compound; symmetry; functional; result
Sc₂Pd₆B; P4/mmm, tetragonal; r2SCAN; "imaginary part of the interband dielectric function at 0.5 eV 26; imaginary part of the interband dielectric function at 0.75 eV 18; imaginary part of the interband dielectric function at 1 eV 16; imaginary part of the interband dielectric function at 1.25 eV 22; imaginary part of the interband dielectric function at 1.5 eV 39; imaginary part of the interband dielectric function at 2 eV 34"
NbMn₄Zn; F4̄3m, cubic; r2SCAN; "imaginary part of the interband dielectric function at 3 eV 18; imaginary part of the interband dielectric function at 5 eV 9.8"